{"compound": "HgNa₂O₂", "space_group": "I4/mmm, tetragonal", "system": "biaxially strained by +1.6% in the (001) plane", "method": "HSE06@PBE", "theoretical bandgap [eV]": 3.2}